Ta2VO6(11-20) slab in P-31m, 5.2 Å film / PBEsol+DMFT / largest lasting moment of a d shell in the paramagnet: 2.886 μB / largest instantaneous moment of a d shell: 2.999 μB
V3CrAl2C2 in P3m1, (11-20) surface, 5.7 Å film / PBEsol+DMFT / largest lasting moment of a d shell in the paramagnet: 2.124 μB / largest instantaneous moment of a d shell: 2.761 μB
WTiO4 in I41md / PBEsol+DMFT / largest lasting moment of a d shell in the paramagnet: 0.108 μB / largest instantaneous moment of a d shell: 1.224 μB / mass enhancement of the quasiparticles: 1.057
MnB in Cmcm, Lu substituting for Mn, 8.33% Lu / PBEsol+DMFT / largest lasting moment of a d shell in the paramagnet: 1.570 μB / largest instantaneous moment of a d shell: 2.419 μB
CsCl-type CoSi in Pm-3m, In substituting for Si, 1 in 16 / PBEsol+DMFT / largest lasting moment of a d shell in the paramagnet: 0.194 μB / largest instantaneous moment of a d shell: 1.325 μB
HfCo4Ag in F-43m, Al substituting for Co, 1 in 16 / PBEsol+DMFT / largest lasting moment of a d shell in the paramagnet: 0.622 μB / largest instantaneous moment of a d shell: 1.544 μB
LaTa2Fe3(110) slab in P4/mmm, 4.3 Å film / PBEsol+DMFT / largest lasting moment of a d shell in the paramagnet: 0.901 μB / largest instantaneous moment of a d shell: 1.976 μB / mass enhancement of the quasiparticles: 1.879
Fe2Pt in Fd-3m, nickel on the platinum site, 1 in 8 / PBEsol+DMFT / largest lasting moment of a d shell in the paramagnet: 2.184 μB / largest instantaneous moment of a d shell: 2.560 μB